Calculated properties

[DFT-HSE06] monoclinic Ga2O3, Be atom occupying a Ga lattice site paired with a Mg atom occupying a Ga lattice site (remark: the host may rearrange around Be_Ga–Mg_Ga(+1); shallow levels aren't counted): highest stable charge state = 1 e